First-principles data

With LDA, we obtain for HfN on 2.3 nm HfO2 and 0.7 nm SiO2, cap plane with 2 Al, oxygen plane with 3 vacant, contact plane with 4 vacant, second plane with 3 O a gate voltage at threshold of -0.246 V, a log10(J_G) of -3.54 A/cm², a gate effective work function of 3.97 eV and an interfacial separation energy of 5.71 J m⁻².
With LDA, we obtain for the WC/HfO2 (2.8 nm)/SiO2 (0.4 nm) stack with 1 Zr in the cap plane, 1 N in the O plane and 2 Pt in the contact plane a gate voltage at threshold of 0.202 V, a log10(J_G) of -6.21 A/cm², a channel charge per unit area of 8.35 10¹²/cm², a gate effective work function of 4.41 eV and an interfacial separation energy of 5.08 J m⁻².
With PBE, we obtain for TiC/2.9 nm HfO2/0.4 nm SiO2 gate stack (oxygen plane: 3 N, contact plane: 4 Al, 2nd plane: 1 B) a gate voltage at threshold of 0.0915 V, a log10(J_G) of -6.10 A/cm², a channel charge per unit area of 10.2 10¹²/cm², a gate effective work function of 4.30 eV and an interfacial separation energy of 5.76 J m⁻².
Calculations on ZrN on 1.8 nm HfO2 and 0.7 nm SiO2, cap plane with 1 Zr, oxygen plane with 3 N, contact plane with 4 Hf, second plane with 2 C with LDA yield a gate voltage at threshold of -0.231 V, a gate effective work function of 3.97 eV and an interfacial separation energy of 8.64 J m⁻².